Calculated properties

r2SCAN predicts that As2In2TeZn [Pmn2_1] has an energy of formation of -0.44 eV per atom.
r2SCAN gives L12 MnPt3 [Pm-3m] an energy of formation of -0.52 eV per atom.